DFT results

Compound	Space group	Theory	Result
In3N6Sc2Y	P3m1	DFT-PBEsol	elastic constant C13 98.27 GPa; elastic constant C33 349.1 GPa; elastic constant C44 90.51 GPa; Poisson's ratio (Hill average) 0.258; longitudinal speed of sound in a polycrystal 6.974 km/s; transverse speed of sound in a polycrystal 3.981 km/s
Ca3Li2P4Zn2	P-3m1	DFT-PBEsol	elastic constant C13 31.00 GPa; elastic constant C33 98.89 GPa; elastic constant C44 40.96 GPa; Poisson's ratio (Hill average) 0.204; longitudinal speed of sound in a polycrystal 6.232 km/s; transverse speed of sound in a polycrystal 3.799 km/s
BaAuGe2	R-3m	DFT-PBEsol	elastic constant C13 40.97 GPa; elastic constant C33 76.38 GPa; elastic constant C44 38.65 GPa; Drude plasma energy (mean over directions) 4.228 eV; Drude plasma energy (in the basal plane) 4.431 eV; Drude plasma energy (along c) 3.789 eV
AuCu2Ir	R3m	DFT-PBEsol	elastic constant C13 142.3 GPa; elastic constant C33 300.1 GPa; elastic constant C44 55.74 GPa; Poisson's ratio (Hill average) 0.350; longitudinal speed of sound in a polycrystal 4.448 km/s; transverse speed of sound in a polycrystal 2.135 km/s
Ba3SnS4O	R3m	DFT-PBEsol	elastic constant C13 26.87 GPa; elastic constant C33 41.73 GPa; elastic constant C44 14.68 GPa; Poisson's ratio (Hill average) 0.360; longitudinal speed of sound in a polycrystal 3.652 km/s; transverse speed of sound in a polycrystal 1.707 km/s
PtS6Sn2	P-3m1	rVV10	elastic constant C13 21.10 GPa; elastic constant C33 32.88 GPa; elastic constant C44 12.09 GPa; Poisson's ratio (Hill average) 0.259
CoNi4Pt3	P4/mmm	DFT-PBEsol	elastic constant C13 202.0 GPa; elastic constant C33 300.5 GPa; elastic constant C44 140.4 GPa; largest spin moment on one atom 1.853 μB; Poisson's ratio (Hill average) 0.315; longitudinal speed of sound in a polycrystal 5.103 km/s
ordered W0.5Mo0.5Rh	P4/mmm	DFT-r2SCAN	elastic constant C13 200.0 GPa; elastic constant C33 504.3 GPa; elastic constant C44 194.8 GPa; Poisson's ratio (Hill average) 0.275; longitudinal speed of sound in a polycrystal 6.121 km/s; transverse speed of sound in a polycrystal 3.410 km/s
Mo2PtReS8	P-6m2	r²SCAN+D3(BJ)	elastic constant C13 13.66 GPa; elastic constant C33 53.47 GPa; elastic constant C44 14.83 GPa; largest spin moment on one atom 0.537 μB; Poisson's ratio (Hill average) 0.300
ZrAlC2	P4/mmm	DFT-PBEsol	elastic constant C13 116.1 GPa; elastic constant C33 324.5 GPa; elastic constant C44 88.19 GPa; Drude plasma energy (mean over directions) 5.695 eV; Drude plasma energy (in the basal plane) 4.476 eV; Drude plasma energy (along c) 7.566 eV
GaIr2Ni	P4/mmm	DFT-r2SCAN	elastic constant C13 237.5 GPa; elastic constant C33 351.1 GPa; elastic constant C44 173.4 GPa; Poisson's ratio (Hill average) 0.339; longitudinal speed of sound in a polycrystal 4.984 km/s; transverse speed of sound in a polycrystal 2.459 km/s
CaCu2In	P4/mmm	DFT-PBEsol	elastic constant C13 50.58 GPa; elastic constant C33 84.00 GPa; elastic constant C44 27.43 GPa; Drude plasma energy (mean over directions) 7.162 eV; Drude plasma energy (in the basal plane) 6.099 eV; Drude plasma energy (along c) 8.917 eV
BaGeF6	R-3	optPBE-vdW	elastic constant C13 12.96 GPa; elastic constant C33 45.55 GPa; elastic constant C44 17.19 GPa; Poisson's ratio (Hill average) 0.331; longitudinal speed of sound in a polycrystal 2.906 km/s; transverse speed of sound in a polycrystal 1.460 km/s
CaAg2Ge	R-3m	DFT-PBEsol	elastic constant C13 31.08 GPa; elastic constant C33 30.26 GPa; elastic constant C44 17.74 GPa; Drude plasma energy (mean over directions) 4.322 eV; Drude plasma energy (in the basal plane) 4.793 eV; Drude plasma energy (along c) 3.176 eV
ordered Sc0.5In0.5N	R3m	DFT-PBEsol	elastic constant C13 91.66 GPa; elastic constant C33 232.7 GPa; elastic constant C44 40.07 GPa; Poisson's ratio (Hill average) 0.349; longitudinal speed of sound in a polycrystal 6.256 km/s; transverse speed of sound in a polycrystal 3.013 km/s
PdV	P4/mmm	DFT (LDA)	elastic constant C13 170.0 GPa; elastic constant C33 380.9 GPa; elastic constant C44 143.8 GPa; Poisson's ratio (Hill average) 0.299; longitudinal speed of sound in a polycrystal 6.290 km/s; transverse speed of sound in a polycrystal 3.370 km/s